DFT results

ZnIrBr6 (P-3) | DFT-PBEsol | formation energy -0.54 eV/atom
La2ScO2 (I4/mmm) | DFT-PBEsol | formation energy -2.01 eV/atom
Ba2FeF6 (I4/mmm) | DFT (r2SCAN) | formation energy -3.60 eV/atom
Ge2SeTe (P21/m) | DFT (LDA) (remark: doubtful: it includes the strain energy of another functional's geometry) | formation energy -0.11 eV/atom
ScBi2O4Cl (P4/mmm) | hybrid DFT (HSE06) | formation energy -1.98 eV/atom
Ti2SbBi (R-3m) | rSCAN (remark: doubtful: it includes the strain energy of another functional's geometry) | formation energy -0.21 eV/atom
RuCu4Ag4 (I4/mmm) | DFT-PBEsol | formation energy 0.30 eV/atom
C2H8Cl2N4O2Zn (P-1) | MACE-MPA-0+D3(BJ) (machine-learned potential) | formation energy -0.82 eV/atom
Ti4InN3 (P63/mmc) | DFT (r2SCAN) | formation energy -1.62 eV/atom
PdCo4Ag (F-43m) | MS-B86bl (remark: doubtful: it includes the strain energy of another functional's geometry) | formation energy 0.11 eV/atom
KSnAs (P63mc) | DFT (LDA) | formation energy -0.42 eV/atom
MgBeSnPbP4 (Aem2) | DFT-PBEsol | formation energy -0.11 eV/atom
VTe2 (P-6m2), spins ferromagnetic | vdW-DF2 (remark: doubtful: it includes the strain energy of another functional's geometry) | formation energy -0.11 eV/atom
Mg2P2O7 (P21/c) | DFT (r2SCAN) | formation energy -2.83 eV/atom
Y4CuAuZn2 (Pmm2) | r²SCAN+rVV10 (remark: doubtful: it includes the strain energy of another functional's geometry) | formation energy -0.50 eV/atom
ScAgSi (P-62m) | SCAN (remark: doubtful: it includes the strain energy of another functional's geometry) | formation energy -0.60 eV/atom